First-principles data

When the O atom (of those within 4 Å) whose 1s level changes most at an O vacancy (charge +2) in a-In–Ga–Zn–O with cation ratio In:Ga:Zn = 2:1:2 is calculated with r2SCAN with a full core hole (remark: such values missed their lab check; a learned potential made the glass; some sites include a lasting rearrangement of the glass), the standard deviation (1σ) of the O K-edge absorption centroid shift over 31 sites is 0.26 eV, the 3-site average of the K-edge NEXAFS centroid shift for O bonded to 2 In and 1 Ga, with respect to the same atom in the defect-free cell is 0.09 eV, the site-matched ΔE_c of the O K edge relative to the pristine host, averaged over 5 sites bonded to 2 In, 1 Ga and 1 Zn is -0.24 eV, the 3-site average of the K-edge NEXAFS centroid shift for O bonded to 2 In and 2 Zn, with respect to the same atom in the defect-free cell is -0.22 eV, the 3-site average of the K-edge NEXAFS centroid shift for O bonded to 3 In and 1 Zn, with respect to the same atom in the defect-free cell is -0.14 eV and the site-matched ΔE_c of the O K edge relative to the pristine host, averaged over 4 sites bonded to 1 In, 1 Ga and 1 Zn is 0.14 eV.

We ran r2SCAN with half a core hole on the O atom (of those within 4 Å) whose 1s level changes most at an O vacancy (charge +2) in a-Ga-Zn-O (cation ratio Ga:Zn = 2:1) (remark: such values missed their lab check; a learned potential made the glass; some sites include a lasting rearrangement of the glass) and found that its standard deviation (1σ) of the O K-edge absorption centroid shift over 34 sites is 0.32 eV, its 14-site average of the K-edge NEXAFS centroid shift for O bonded to 2 Ga and 1 Zn, with respect to the same atom in the defect-free cell is -0.06 eV, its 3-site average of the K-edge NEXAFS centroid shift for O bonded to 2 Ga and 2 Zn, with respect to the same atom in the defect-free cell is -0.08 eV, its shift of the O K-edge absorption centroid relative to the same atom without the defect, mean over the 9 sites bonded to 3 Ga is -0.27 eV, its 3-site average of the K-edge NEXAFS centroid shift for O bonded to 3 Ga and 1 Zn, with respect to the same atom in the defect-free cell is -0.05 eV and its 3-site average of the K-edge NEXAFS centroid shift for O bonded to 1 Ga and 3 Zn, with respect to the same atom in the defect-free cell is -0.51 eV.

We ran r2SCAN with a full core hole on the O atom (of those within 4 Å) whose 1s level changes most at an O vacancy (charge 0) in a-In–Ga–Zn–O with cation ratio In:Ga:Zn = 3:2:1 (remark: such values missed their lab check; a learned potential made the glass; some sites may ionize in a larger cell; some sites aren't minima in HSE06; some sites include a lasting rearrangement of the glass) and found that its standard deviation (1σ) of the O K-edge absorption centroid shift over 32 sites is 0.24 eV, its 7-site average of the K-edge NEXAFS centroid shift for O bonded to 2 In and 1 Ga, with respect to the same atom in the defect-free cell is 0.04 eV, its shift of the O K-edge absorption centroid relative to the same atom without the defect, mean over the 3 sites bonded to 3 In is -0.06 eV and its site-matched ΔE_c of the O K edge relative to the pristine host, averaged over 7 sites bonded to 1 In, 1 Ga and 1 Zn is -0.01 eV.